Simulation summary

[HSE06 on r2SCAN geometries] InGaZnO4 in the amorphous phase, H atom (of a hydroxyl; nearest O at 0.999 and 1.59 Å; its O has In at 2.05 Å (which has 5 O), In at 2.15 Å (6 O)) at an O vacancy holding two H (charge +2; as one H on metal and a hydroxyl; the missing O was bonded to 3 In and 1 Zn; nearest metals Zn at 1.7 Å, In at 2.2 Å, In at 2.3 Å, In at 2.5 Å and Zn at 3.0 Å) (remark: such values missed their lab check, which had only other elements; a learned potential made the glass): C_Q (e²qQ/h) of ²H = 0.191 MHz, EFG tensor asymmetry = 0.13